Calculated properties

UN2 (Fm-3m)
functional: DFT (r2SCAN)
magnetic moment: 0.00 μB per atom

beta-iron(II) molybdate (C2/m)
functional: r2SCAN+U+rVV10
theoretical least direct gap: 1.72 eV